Computed values

Q: What does rev-vdW-DF2 give for SiH3SiH2* on Si-terminated CoSi2(111) precovered by SiCl* at 5.4 nm⁻² (1.12 nm² cell) (remark: this method missed its lab check on clean surfaces)?
A: The formation energy (against SiH4(g) and H2(g)) is -0.85 eV.

Task: estimate the HISS result for an extra carbon atom in an interstitial position near the SiO2/SiC(11-20) boundary (4H polytype) (0.9 Å into the 4H-SiC from interface 1, bonded to 1 C + 2 Si at charge +2, bonded to 1 C + 3 Si at charge -2, Fermi level at the VBM of 4H-SiC, against graphite) (remark: one site in one model; the defect moves or rebonds away from this site; not checked against measurements).
Answer: formation energy (charge +2) 1.77 eV and formation energy (charge +1) 1.81 eV

Task: estimate the DFT (r2SCAN) result for an H2O impurity (one molecule, intact or as two OH) in underdense amorphous InGaZnO4 (4.75 g/cm³) (at a site beside a void where it rests at charge 0 as two hydroxyls, with O bonded to Ga at 1.84 Å, In at 2.45 Å, and O bonded to Zn at 1.92 Å, In at 2.25 Å, Fermi level at the conduction band minimum, against water vapour) (remark: a learned potential made the glass; not checked against measurements, and a related check on crystals missed; without dispersion; one site in one model).
Answer: formation energy (charge 0) -1.55 eV

Q: What does RPBE//rev-vdW-DF2 give for Ti(CH3NCH2)/C54-TiSi2(131) (Si/Ti-terminated, axis convention a < b < c) (remark: the same calculation in rev-vdW-DF2 missed its lab check)?
A: The formation energy (against Ti(s), CH4(g), NH3(g) and H2(g)) is 1.79 eV.

Q: What does HISS give for self-trapped holes (a peroxide at charge +2) in amorphous In-Ga oxide (In:Ga = 3:1) (on atoms within a few Å of an O site at the top of the valence band, originally bonded to Ga at 1.81 Å, In at 2.08 Å, In at 2.09 Å, Fermi level at the conduction band minimum, against the perfect film) (remark: a learned potential made the glass; not checked against measurements, and a related check on crystals missed; one site in one model)?
A: The formation energy (charge +2) is 3.41 eV.

Task: estimate the RPBE//rev-vdW-DF2 result for MoI2* on Mo(110) (remark: the same calculation in rev-vdW-DF2 missed its lab check; a bond is so stretched that an adsorbate may be little more than its pieces; some starts fell apart, so it may be short-lived).
Answer: formation energy (against Mo(s), HI(g) and H2(g)) -2.97 eV

Q: What does RPBE//rev-vdW-DF2 give for Al(CH3)Cl* on W(110) (remark: the same calculation in rev-vdW-DF2 missed its lab check; a bond is so stretched that an adsorbate may be little more than its pieces; some starts fell apart, so it may be short-lived)?
A: The formation energy (against Al(s), CH4(g), HCl(g) and H2(g)) is -1.60 eV.

Task: estimate the RPBE//rev-vdW-DF2 result for CHC(C)O adsorbed on Rh(211) precovered with 16.9 O per nm² (1.07 nm² cell) (remark: the same calculation in rev-vdW-DF2 missed its lab check on clean surfaces; the surface itself rearranges; the layer rearranges into a higher form than its reference, and a lower one may exist; an adsorbed state may be short-lived; the layer has a lower arrangement that the search missed; may include a further rebuilding of the surface; the layer is metastable).
Answer: formation energy (against CH4(g), H2O(g) and H2(g)) 7.36 eV and change in adsorption energy from the clean surface (positive if weaker) 2.75 eV

Task: estimate the optB88-vdW//rev-vdW-DF2 result for NH2NH/Ru(0001) with 1.9 acac nm⁻² preadsorbed (1.59 nm² cell, acac: acetylacetonate) (remark: the same calculation in rev-vdW-DF2 missed its lab check on clean surfaces).
Answer: formation energy (against NH3(g) and H2(g)) 0.20 eV

Task: estimate the r2SCAN+rVV10//rev-vdW-DF2 result for Ti(HBr)N on N/Ti-terminated TiN(100) (remark: the same calculation in rev-vdW-DF2 missed its lab check; some starts fell apart, so it may be short-lived).
Answer: formation energy (against Ti(s), HBr(g), NH3(g) and H2(g)) 0.53 eV

Task: estimate the DD-PBE0 result for one Cl atom replacing one O atom in amorphous In-Ga-Zn oxide (In:Ga:Zn atomic ratio 3:1:1) (at an O site originally bonded to Zn at 1.96 Å, Zn at 2.06 Å, In at 2.08 Å, Zn at 2.14 Å, Fermi level at the conduction band minimum, against ½Cl2 and ½O2) (remark: a learned potential made the glass; not checked against measurements; one site in one model; the ion has left its site, so it's more like an interstitial near a neutral vacancy).
Answer: formation energy (charge -1) 2.41 eV

Task: estimate the r2SCAN+rVV10//rev-vdW-DF2 result for CHCHC on the Al-terminated (110) surface of Al3Ta (remark: the same calculation in rev-vdW-DF2 missed its lab check).
Answer: formation energy (against CH4(g) and H2(g)) 4.31 eV